Sc6IrAu5 (space group Cmmm) / r2SCAN / mean Bader charge (Sc): 1.66 e / mean Bader charge (Ir): -2.03 e / mean Bader charge (Au): -1.58 e